DFT results

bare W(110), inhibitor layer of benzenethiol (bound by PhSH → C6H5S* + ½ H2), 1.48 nm² cell by optB88-vdW//r2SCAN+rVV10 (remark: r2SCAN+rVV10 missed its lab check on layers' densities and losses) -> mean reaction energy of the molecules added between 0 and 0.7 per nm² -3.98 eV
aminated monoclinic HfO2(001), with 3.8 bridging NH2 and 3.8 bridging OH per nm², tetrakis(dimethylamido)hafnium adsorbed, 1.06 nm² cell by transition-state theory on ωB97M-V//r2SCAN+rVV10 (remark: not checked against measurements; crowded by its periodic images; the slab has a lower form) -> Arrhenius activation energy for molecular desorption (250 °C) 1.72 eV, log10 of the first-order rate constant for molecular desorption in s⁻¹ at 150 °C 3.4, log10 of the first-order rate constant for molecular desorption in s⁻¹ at 250 °C 7.3, log10 of the first-order rate constant for molecular desorption in s⁻¹ at 350 °C 10.0, log10 of the first-order rate constant for molecular desorption in s⁻¹ at 450 °C 11.9
bare Ru(0001) surface, tris(dimethylamino)silane adsorbed on a full inhibitor layer of butanethiol (bound by BuSH → C4H9S* + ½ H2; 5.7 per nm²), 1.57 nm² supercell by r2SCAN+rVV10 -> shortest distance from the molecule's Si to an inhibitor's H 3.08 Å, Si height of the precursor above the pristine layer's top heavy atom 3.4 Å, net charge of the adsorbed molecule by Bader charge analysis 0.01 e
bare TiN(100), reaction [C4H9S]* + Co(CO)3(NO) → [C4H9S]Co(CO)2(NO)* + CO at a full inhibitor layer of butanethiol (bound by BuSH → C4H9S* + ½ H2; 5.6 per nm²), 1.78 nm² cell by r2SCAN+rVV10 (remark: not checked against measurements; other bonds change too; the reference layer relaxed to a lower form) -> reaction energy including product desorption, relative to the separated reactants 2.20 eV
rutile SnO₂(110) with 4.7 nm⁻² terminal OH and 4.7 nm⁻² bridging OH, tricarbonyl(2,3-dimethylbutadiene)ruthenium adsorbed, 1.29 nm² supercell, gas pressure 10 Pa by transition-state theory on optB88-vdW//r2SCAN+rVV10 (remark: not checked against measurements; sensitive to the slab's thickness) -> lg θ_eq for molecular adsorption at 250 °C, with no reactions considered -7.0
non-crystalline SiO₂ with 4.1 surface OH groups per square nanometer, reaction O-H* + AlHMe2 → O-AlHMe* + CH4 (AlHMe2 = hydridodimethylaluminium) at a full inhibitor layer of (dimethylamino)trimethylsilane (bound by SiMe3(NMe2) + H* → SiC3H9* + C2H7N; 2.8 per nm²), less one molecule per cell,, 1.45 nm² supercell by r2SCAN+rVV10 (remark: one patch of a glass that a learned potential made; the slab has a lower form) -> reacting H···C separation at the transition state 1.60 Å, transition-state Al-O distance of the reacting pairs, shorter of the two 1.96 Å, longer reacting Al-O distance at the transition state 2.67 Å, reacting O···H separation at the transition state 1.09 Å, reacting Al···C separation at the transition state 2.12 Å
CoSi₂(111) (bare, Si-Co-Si termination), reaction Ru(tmm)(CO)3 → Ru(tmm)(CO)2* + CO* (Ru(tmm)(CO)3 = tricarbonyl(trimethylenemethane)ruthenium) at a full inhibitor layer of (dimethylamino)trimethylsilane (bound by SiMe3(NMe2) → SiC5H14N* + H*; 2.7 per nm²), less one molecule per cell,, 1.10 nm² supercell by rev-vdW-DF2//r2SCAN+rVV10 (remark: not checked against measurements; the top may be a constrained point on the way into the layer) -> energy of the transition state with respect to the separated reactants 0.65 eV, ΔE‡ shift of the TS level by the inhibitor (inhibited − uninhibited, best site on each) 2.13 eV
bare Cu(111) surface, reaction Hf(NMe2)4 → C8H23HfN4* + H* (by C-H scission; Hf(NMe2)4 = tetrakis(dimethylamido)hafnium) at a full inhibitor layer of butanoic acid (bound by nPrCOOH → C4H7O2* + ½ H2; 6.1 per nm²), 1.48 nm² supercell, gas pressure 10 Pa by transition-state theory on r2SCAN+rVV10 (remark: not checked against measurements; a surface atom is drawn up, over an unknown barrier; from a constrained structure, not a true saddle; with estimated vibrations) -> base-10 logarithm of the Arrhenius A factor for reaction from the adsorbed precursor state in s⁻¹ at 250 °C 9.9, log10 of the rate constant from the adsorbed state in s⁻¹ at 250 °C -28.5
bare Co(0001) surface, reaction Ru(EtCp)2 → C14H17Ru* + H* (by C-H scission; Ru(EtCp)2 = bis(ethylcyclopentadienyl)ruthenium) at a full inhibitor layer of butylphosphonic acid (bound by BuPO3H2 → PC4H10O3* + ½ H2; 5.4 per nm²), less one molecule per cell,, 1.47 nm² supercell by r2SCAN+rVV10 -> reacting C···H separation at the transition state 1.76 Å, reacting H···Co separation at the transition state 1.58 Å, reacting C···Co separation at the transition state 2.22 Å
bare Cu(111) versus 4H-SiC(0001), with one H on each top Si atom, initial uptake of (cyclopentadienyl)tris(dimethylamido)hafnium with no inhibitor, gas-phase precursor at a pressure of 10 Pa by transition-state theory on r2SCAN+rVV10 (no better than guessing on published processes) (remark: this method missed its lab check on sticking probabilities; first steps on ideal surfaces, not a film's selectivity; this approach missed its lab check on selectivity; uptake on Cu(111) may be too high; uptake on H-terminated SiC is rough) -> log10 of the uptake rate on Cu(111) over that on H-terminated SiC at 150 °C 24.2, log10 of the uptake rate on Cu(111) over that on H-terminated SiC at 250 °C 21.0, log10 of the uptake rate on Cu(111) over that on H-terminated SiC at 350 °C 18.3